{"compound": "Mn impurity diffusion in bulk bcc-Mo", "method": "RPBE", "remark": "the same calculation in r2SCAN missed its lab check", "E_m of the substitutional Mn–Mo vacancy pair [eV]": 1.13}